crystal & symmetry & theory & mean electron effective mass [electron masses] \\
\hline
monoclinic SrSnBr4 & C2/m & r2SCAN+rVV10 & 0.61 \\
tetragonal PrGdCu2O2Se2 & P4mm & DFT-r2SCAN & 0.33 \\
trigonal KLiIrCl6 & P-31c & r2SCAN+rVV10 & 13.00 \\
triclinic Cs2HgSb4S8 & P-1 & r2SCAN+rVV10 & 1.20 \\
W4PCl11 & P1 & r2SCAN+U+rVV10 & 2.30 \\
rhombohedral Ba4Ru2WO12 & R3m & DFT-r2SCAN & 3.10 \\
PbBiVO5 & C2/m & DFT-r2SCAN & 1.30 \\
monoclinic ordered InI0.2Br0.8 & C2/m & r2SCAN+rVV10 & 0.36 \\